r2SCAN+rVV10 run on layered hexagonal (held flat) AlN with In on 4.17% of the cation sites and Lu on 4.17% of the cation sites, stress-free, one quasi-random Al44In2Lu2N48 cell finished: effective coordination number of Al = 4.6, mean bond length of Al = 1.952 Å, effective coordination number of In = 4.9, mean bond length of In = 2.143 Å, effective coordination number of Lu = 4.9, mean bond length of Lu = 2.159 Å